DFT results

| formula | space group | system | functional | energy relative to the unstrained structure [meV per atom] | mean in-plane normal stress in the tension-positive convention [GPa] |
|---|---|---|---|---|---|
| Al3 Co1 Cu2 Li1 Sc1 Ta1 | Pm, #6 | +1.6% biaxial strain parallel to (001), zero out-of-plane strain | PET-MAD-S 1.6 (machine-learned potential) | 5.414 | 3.472 |